crystal & space group & system & functional & remark & migration volume (positive if pressure raises the barrier) [Å³] \\
\hline
ordered Hf$_{0.5}$Zr$_{0.5}$O$_{2}$ & Pc & Ag$_{i}$ diffusion, an ordered alloy, path: the lowest for long-range travel along one line, charge +2 & PBEsol & a rival form or path lies close; not checked against measurements & 3.1 \\